Cu3Au-type Ir3V, In at the Ir position, 1 of 24 replaced by MACE-MPA-0 (machine-learned potential) → substitution energy E_sub 1.43 eV
Mn2IrAl intermetallic (F-43m), neutral antisite Mn on the Ir sublattice, 32-site supercell, all Δμ = 0 relative to the elemental phases by r2SCAN+rVV10 → defect formation energy 2.26 eV
vanadium cadmium bromide V2CdBr6 (C2/m) by rVV10 (remark: not the ground state) → calculated bandgap energy 0.68 eV
In6P5As (Pm), Se substituting for As, 1 in 4 by r2SCAN (remark: doubtful) → substitution energy E_sub 0.11 eV